amorphous In-Ga-O with In:Ga = 1:1, Ga atom (bonded to 5 O; 3.79 Å from the defect) at an O vacancy (charge 0; the missing O was bonded to 1 In and 2 Ga; nearest metals Ga at 1.6 Å, In at 1.6 Å, Ga at 2.7 Å, Ga at 3.0 Å and In at 3.2 Å) by DFT (r2SCAN) (remark: not checked against measurements; a learned potential made the glass; with the core hole its sign may differ) => Ga 1s binding energy shift without final-state effects, relative to the Ga average in the defect-free film -0.10 eV, initial-state Ga 1s core-level binding energy shift relative to the same atom in the defect-free structure -0.02 eV
amorphous phase of In-Ga-Zn-O with 1:4:1 cation stoichiometry, Ga atom (bonded to 4 O; 3.90 Å from the defect) at interstitial H (charge -1; as a hydroxyl; nearest metals Ga at 2.4 Å, Ga at 2.5 Å, In at 2.6 Å, Ga at 2.7 Å and In at 2.9 Å) by DFT (r2SCAN) (remark: not checked against measurements; a learned potential made the glass; metals trap two of the electrons, and in HSE06 such forms are almost never as stable as charge +1; includes a lasting rearrangement of the glass; without the cell's charged background, about 0.2 eV higher per unit of positive charge; with the core hole its sign may differ) => Ga 1s binding energy shift without final-state effects, relative to the Ga average in the defect-free film -0.14 eV, initial-state Ga 1s core-level binding energy shift relative to the same atom in the defect-free structure 0.17 eV
a-InGaZnO4 model prepared by cooling at 270 K/ps, Ga atom (bonded to 6 O; 2.80 Å from the defect) at interstitial H (charge -1; as a hydroxyl; nearest metals Zn at 2.5 Å, Ga at 2.8 Å, In at 2.9 Å, Zn at 3.0 Å and Ga at 3.1 Å) by DFT (r2SCAN) (remark: not checked against measurements; a learned potential made the glass; metals trap two of the electrons, and in HSE06 such forms are almost never as stable as charge +1; includes a lasting rearrangement of the glass; without the cell's charged background, about 0.2 eV higher per unit of positive charge; with the core hole its sign may differ) => Ga 1s binding energy shift without final-state effects, relative to the Ga average in the defect-free film -0.23 eV, initial-state Ga 1s core-level binding energy shift relative to the same atom in the defect-free structure 0.29 eV
amorphous phase of In-Ga-Zn-O with 1:3:2 cation stoichiometry, Ga atom (bonded to 4 O; 3.52 Å from the defect) at an O vacancy (charge +2; the missing O was bonded to 2 In and 1 Zn; nearest metals In at 2.2 Å, In at 2.5 Å, Zn at 2.7 Å, Ga at 3.4 Å and Ga at 3.5 Å) by DFT (r2SCAN) (remark: not checked against measurements; a learned potential made the glass; includes a lasting rearrangement of the glass; without the cell's charged background, about 0.2 eV higher per unit of positive charge; with the core hole its sign may differ) => Ga 1s binding energy shift without final-state effects, relative to the Ga average in the defect-free film 0.69 eV, initial-state Ga 1s core-level binding energy shift relative to the same atom in the defect-free structure 0.28 eV